DFT results

| Compound | System | Functional | Minimum Se-H distance [Å] | Se–N interatomic distance [Å] |
|---|---|---|---|---|
| gaseous SeH(NiPr2)⁻ | doublet, in loosely held pieces, anion of: (diisopropylamido)hydridoselenium | ωB97X-D3(BJ) | 1.472 | 4.513 |